According to DFT (r2SCAN), Mo6Ag in Fmmm has a heat of formation of 0.15 eV/atom.
At the DFT (PBEsol) level, As2 Ca1 Cu2 in P-3m1, No. 164 shows a heat of formation of -0.42 eV/atom.
According to DFT (LDA), Al1 As1 Ga3 N1 P2 in Pm, No. 6 has a heat of formation of -0.34 eV/atom.
According to r2SCAN+SOC, As1 Li2 S4 Tl1 in I-42m, No. 121 (remark: doubtful: it includes the strain energy of another functional's geometry) has a heat of formation of -0.76 eV/atom.
At the OFR2 level, Ca4PS2Cl in I4/mmm (remark: doubtful: it includes the strain energy of another functional's geometry) shows a heat of formation of -2.04 eV/atom.
Measurements on MgSe (NaCl type (B1), Fm-3m) find a formation enthalpy of -272 kJ/mol (298 K). According to DFT (r2SCAN), NiAs-type MgSe in P63/mmc has a heat of formation of -1.45 eV/atom.
According to rev-vdW-DF2, Rh3 Ti2 in I4/mmm, No. 139 (remark: doubtful: it includes the strain energy of another functional's geometry) has a heat of formation of -0.70 eV/atom.
At the DFT (r2SCAN) level, Cs3 F6 Sc1 in Fm-3m, No. 225 shows a heat of formation of -3.54 eV/atom.
At the hybrid DFT (HSE06) level, Ca1 Ni1 O3 in R-3c, No. 167 (remark: doubtful: it includes the strain energy of another functional's geometry) shows a heat of formation of -1.55 eV/atom.
At the DFT (LDA) level, Ge1 Mg1 O3 Sn1 in Cm, No. 8 shows a heat of formation of -1.87 eV/atom.
At the DFT (r2SCAN) level, ordered ZrSe1.5Te0.5 in Cm, No. 8 (remark: doubtful: it includes the strain energy of another functional's geometry) shows a heat of formation of -1.44 eV/atom.
At the PET-OMat-S (machine-learned potential) level, Al4 Pd5 Pt7 in Amm2, No. 38 shows a heat of formation of -0.69 eV/atom.